First-principles data

| Compound | Symmetry | System | Theory | Remark | Result |
|---|---|---|---|---|---|
| Cs2TlCl5(100) slab | I4mm | d_slab = 19.3 Å | r2SCAN | - | VBM depth below vacuum 7.52 eV |
| InGa6P7 | P1 | neutral interstitial In (In_i), 28-atom supercell | r2SCAN | - | largest displacement of a host atom 2.572 Å |
| In2AlNAs2(100) slab | I-4m2 | d_slab = 5.9 Å | optPBE-vdW | - | VBM depth below vacuum 4.82 eV |
| BaAuSn(100) slab | Imm2 | d_slab = 4.9 Å | r²SCAN+SOC | - | EA 2.66 eV |
| CrPd3Cu3 | P63/m | (0001) surface, 4.4 Å film | PET-OMat-S (machine-learned potential) | not the ground state | surface energy 1.35 J m⁻² |
| Ru2BiO6 | P-31m | neutral interstitial Bi (Bi_i), 27-atom supercell | optPBE-vdW | - | density of states within about 0.4 eV of the Fermi energy 0.663 states/eV per atom |
| Mg2Pd3As2 | C2/m | (010) surface, 9.2 Å film | HSE06 | doubtful: it includes the strain energy of another functional's geometry | surface energy 1.04 J m⁻² |
| YRh2Zn4(100) slab | P42/mnm | d_slab = 7.4 Å | HSE06 | doubtful | density of states within about 0.2 eV of the Fermi energy 0.302 states/eV per atom |
| AlCl3 | - | Pb substituting for Al in a sheet, 1 in 8 | LDA | - | EA 6.89 eV |
| InAl3PAs3 | P3m1 | neutral As vacancy (site 1 of 6), 48-atom cell, from the pure elements | r2SCAN | doubtful | ΔEf 4.02 eV |
| Ba2Ir3AgSn4 | P-4m2 | neutral Sn vacancy defect (Vac_Sn) (site 3 of 3), 30-atom supercell, referenced to the pure elements | PBEsol | - | ΔEf 1.77 eV |
| Cu2HgSnSe2Te2 | C2 | S substituting for Se, 1 in 8 | r2SCAN | - | substitution energy -0.07 eV |
| V3Mn2Al2(10-11) slab | R-3m | d_slab = 3.5 Å | r2SCAN | doubtful | surface energy 2.20 J m⁻² |
| CaLa2Ir | - | film, in (11-20) orientation,, ~8 Å thick, indexed on the ordered crystal's axes, outermost Ca replaced by Y | PBEsol | - | mean nearest-neighbour (NN) spacing 2.927 Å; thickness t measured between outermost atomic centres 6.099 Å; distance from a substituted site to the nearest host atom in the film 3.526 Å |
| CsK3NiO4 | Cm | - | PBEsol | - | mean atomic volume 18.9 Å^3/atom |
| Zr4GaSnC2(11-20) slab | P-6m2 | d_slab = 5.0 Å | PET-OMAD-S (machine-learned potential) | - | surface energy 2.10 J m⁻² |
| BaAs2O6 | C2/c | Sb substituting for As (Sb_As) (6-fold site), 1-in-8 replacement | HSE06 | - | lattice parameter a 7.420 Å; b 18.00 Å; length of lattice vector c 5.092 Å; mean dopant–neighbour distance over the 6 closest atoms 1.988 Å; relative change in volume per atom 2.355 % |
| Ti2V2Mn(110) slab | I4/mmm | d_slab = 4.3 Å | r²SCAN+rVV10 | doubtful | E_vac − EF 4.46 eV |
| Pd2MnTe4 | I41/amd | Se substituting for Te (Se_Te), 1-in-16 replacement | BEEF-vdW | - | density of states within about 0.4 eV of the Fermi energy 0.661 states/eV per atom; spin polarisation near the Fermi level -12.61 %; total spin magnetic moment of the cell 10.53 μB; largest local magnetic moment (spin contribution) 3.312 μB |
| PbSnSSe(11-20) slab | R3m | d_slab = 6.3 Å | MS1 | doubtful: the cells may differ in a second way, such as a distortion that only some of them made, so their differences needn't come from the stated change | VBM depth below vacuum 4.46 eV |
| MnWIr6 | P-6m2 | - | r2SCAN | not the ground state | ρ_calc 20.32 g/cm^3; mean nearest-neighbour (NN) spacing 2.698 Å; lattice parameter a 5.480 Å; length of lattice vector c 4.375 Å; average distance between W and its 12 nearest neighbours 2.723 Å; average distance between Mn and its 12 nearest neighbours 2.717 Å |
| In4Al3P3As4 | P1 | neutral As-on-In antisite defect (As_In) (site 2 of 4), 42-atom supercell | r2SCAN | - | mean outward displacement of first-shell atoms from the defect site 0.005 Å; largest displacement of a host atom 0.133 Å |
| VFe4AlSi2 | R-3m | (11-20) surface, 7.8 Å film | WC | doubtful | E_vac − EF 4.75 eV |
| barium metasilicate (BaSiO3) | R-3m | Ni substituting for Si (Ni_Si) (site 1 of 2), with 16.7% nickel | r²SCANh | - | calculated largest Eg near the Fermi energy 2.785 eV; calculated ε(lowest unoccupied) − ε(highest occupied) 2.785 eV |